Computed values

* GaN (wurtzite), Zn content 25% and Mo content 8.33% of cation sites, zero stress, single Ga$_{32}$Zn$_{12}$Mo$_{4}$N$_{48}$ SQS, lowest-energy unconstrained switching path found, 48 f.u. reversed: r2SCAN+rVV10 (remark: an electronic state is unsure) transition-state cell volume normalised by the number of cation sites 23.98 Å^3, transition-state c/a ratio 1.642
* surface obtained by adsorbing 10.9 HCl per nm² on the bare (001) face of anatase TiO$_{2}$, A = 1.28 nm² per surface cell: r2SCAN+rVV10 (remark: a rebuilt layer, which a real surface needn't reach; from a provisional projection; the starting surface has a lower form) initial mean ICOHP of intact Ti–O backbonds, surface Ti later bonded to 1 added Cl -4.51 eV, final-state average ICOHP of the unbroken back bonds to O of surface Ti atoms having 1 added Cl neighbors -4.57 eV
* amorphous indium gallium zinc oxide with an atomic ratio of In:Ga:Zn = 10:1:1, O atom (bonded to 4 In; 2.99 Å from the defect) at interstitial H (charge -1; as H on metal; nearest metals Zn at 1.8 Å, In at 1.9 Å, In at 2.9 Å, In at 3.3 Å and In at 3.4 Å): LAK on r2SCAN geometries (remark: such values missed their lab check; a learned potential made the glass; the structure isn't a minimum in HSE06; usually not the lowest form at this charge) ¹⁷O quadrupole coupling constant (C_Q) -2.65 MHz
* gas-phase dissociation Ge(hmds)2⁺ → Ge(hmds)⁺ + hmds, hmds: bis(trimethylsilyl)amido: ωB97M-V//ωB97X-D3(BJ) (remark: not checked against measurements) ΔE$_{diss}$(0 K) 2.07 eV
* Ag3 Sn1 (Pmmn), D0a, axes ordered b < c < a, shear system (001)[010] with the remaining five stress components relaxed: r2SCAN Ag-Sn bond length (most elongated bond of this type) under a shear strain of 12.2% 3.307 angstrom, Ag-Sn bond length (most elongated bond of this type) under a shear strain of 13.1% 3.345 angstrom, Ag-Sn bond length (most elongated bond of this type) under a shear strain of 14% 3.393 angstrom
* clean (010) surface of β-Ga$_{2}$O$_{3}$, O atom (bonded to C; O-C 1.14 Å; one of 3 alike) of intact adsorbed Mo(CO)6, coverage 0.73 × 10¹⁴ cm⁻²: r2SCAN ΔSCF on r2SCAN+rVV10 geometries (remark: not checked against measurements; the surface is metastable, as it has a lower form) core-level O 1s binding-energy shift relative to O bonded to C in gaseous hexacarbonylmolybdenum -0.17 eV, initial-state part of the O 1s shift (relative to O bonded to C in gaseous hexacarbonylmolybdenum) 0.81 eV, final-state (screening) part of the O 1s shift (relative to O bonded to C in gaseous hexacarbonylmolybdenum) -0.98 eV
* one In atom on free-standing pristine monolayer 1H-MoS2, at 2% biaxial tension, at the transition state for passing through: r2SCAN+rVV10 d$_{⊥}$ from the sheet mid-plane 1.46 angstrom, Bader partial charge of indium 0.90 e, Hirshfeld-partitioned spin magnetization on In 0.00 μ_B, total spin magnetic moment 1 μ_B, d$_{min}$(In–S) 2.28 angstrom, d$_{min}$(In–Mo) 2.55 angstrom
* aqueous cleavage of the Si-Ge bond of Si(OH)2-Ge on an edge of a ten-atom cage cut from silicon and capped with H, as on a (100) face, with Si elsewhere (a cluster model of SiGe) by HF, microsolvated by 3 extra waters, 1 mol/L etchant, associative route: ωB97M-V/SMD//B3LYP-D4 (remark: this method missed its lab check; in ωB97M-V/SMD it lies below a neighboring minimum, so is no barrier from that side) Gibbs energy at 25 °C of the second transition state, where the silicon–germanium bond breaks, referenced to infinitely separated reactants 35.6 kJ/mol
* Al3 In1 P4 (P$\bar{4}$3m), palladium-for-aluminum substitution (Pd$_\text{Al}$), chemically ordered alloy, growth conditions giving the lowest formation energy, Δμ(Pd) = -0.79 eV, Δμ(Al) = -1.14 eV with respect to elemental Pd and Al: r2SCAN with HSE06 band edges (remark: not checked against measurements) formation energy at the VBM for charge state +2 1.71 eV, formation energy at the VBM for charge state +1 1.73 eV, formation energy at the VBM for charge state 0 2.38 eV, formation energy at the VBM for charge state -1 3.52 eV, formation energy at the VBM for charge state -2 5.45 eV, formation energy with the Fermi level at midgap 2.32 eV
* Si(100) 2×1 with both atoms of every dimer bearing one Cl, etch step (*Si)2(*SiCl)SiCl + Cl(g) → (*Si)2SiCl2 + *SiCl• (Cl• breaking the Si-Si dimer bond; biaxially strained by -2%), A = 1.14 nm² per surface cell: rev-vdW-DF2//r2SCAN+rVV10 (remark: not checked against measurements; without the halogen atom's spin-orbit coupling) initial-state adsorption energy E$_{ads}$ (negative values indicate binding) -0.42 eV, reaction energy referenced to the separated reactants -1.36 eV
* Zn diffusion along the (10-11)[1-210] symmetric tilt grain boundary in hcp Ru: PBEsol (remark: the same calculation in r2SCAN missed its lab check) energy barrier for migration along [1$\bar{2}$10] of the pair formed by Zn on a Ru site and a Ru vacancy 1.96 eV, energy barrier for migration along [10$\bar{1}$$\bar{2}$] of the pair formed by Zn on a Ru site and a Ru vacancy 2.64 eV
* the gas-phase protolysis SiCl3OCH3 + CH3OH → SiCl2(OCH3)2 + HCl: CCSD(T)//ωB97X-D3(BJ) (remark: the same calculation in ωB97M-V missed its lab check on activation energies) activation enthalpy at 298 K relative to the separated reactants on the singlet surface 61.0 kJ/mol